With DFT (PBEsol), we obtain for the lithium silicide Li$_2$Si in No. 166 a near-Fermi-level density of states (DOS, window half-width ≈ 0.2 eV) of 0.179 states/eV per atom.

With DFT (r2SCAN), we obtain for orthorhombic PtSi(001) in No. 62 (11.8 Å film) a near-Fermi-level density of states (DOS, window half-width ≈ 0.2 eV) of 0.251 states/eV per atom.

Calculations on a (001)-oriented surface of zirconium gallium hydride ZrGaH$_3$ in No. 63 (5.5 Å film) with DFT (PBEsol) yield a near-Fermi-level density of states (DOS, window half-width ≈ 0.2 eV) of 0.265 states/eV per atom.

With DFT (r2SCAN), we obtain for a (100)-oriented surface of umangite (Cu$_3$Se$_2$) (12.8 Å film) a near-Fermi-level density of states (DOS, window half-width ≈ 0.2 eV) of 0.724 states/eV per atom.

With PW91, we obtain for hexagonal close-packed Al(10-10) (9.8 Å film) (remark: doubtful) a near-Fermi-level density of states (DOS, window half-width ≈ 0.2 eV) of 0.492 states/eV per atom.

Calculations on the (11-20) surface of CoPdNi in P3m1 (6.5 Å film) with DFT (PBEsol) yield a near-Fermi-level density of states (DOS, window half-width ≈ 0.2 eV) of 1.205 states/eV per atom, a spin polarization around the Fermi energy of -66.96 % and a maximum local spin moment of 1.971 Bohr magnetons.

With PW91, we obtain for W(110) (8.9 Å film) a near-Fermi-level density of states (DOS, window half-width ≈ 0.2 eV) of 0.702 states/eV per atom.

Calculations on a (110)-cut slab of TaNbTc$_2$ intermetallic (about 9 Å thick, with Ti for the outermost Ta) with DFT (PBEsol) yield a near-Fermi-level density of states (DOS, window half-width ≈ 0.2 eV) of 0.870 states/eV per atom.